Within GW (G₀W₀@r2SCAN), ordered PbZr$_{0.75}$Ti$_{0.25}$O$_3$ (Cm) is found to have a computed largest E$_g$ near the Fermi energy of 3.822 eV and a computed HOMO-LUMO gap of 3.822 eV.